Calculated properties

[PET-MAD, harmonic, on a structure that the potential relaxed and DFT didn't] AgAu₂BiO (space group P1): lowest optical phonon at Γ (negative if imaginary) by a learned potential = 7 cm⁻¹, highest phonon at Γ without the LO shift by a learned potential = 611 cm⁻¹, lowest phonon among the waves that double the cell (negative if imaginary) by a learned potential = 3 cm⁻¹, most imaginary phonon (negative, or 0 if there is none) by a learned potential = 0 cm⁻¹, top of the phonon spectrum by a learned potential = 621 cm⁻¹, mean phonon frequency by a learned potential = 143 cm⁻¹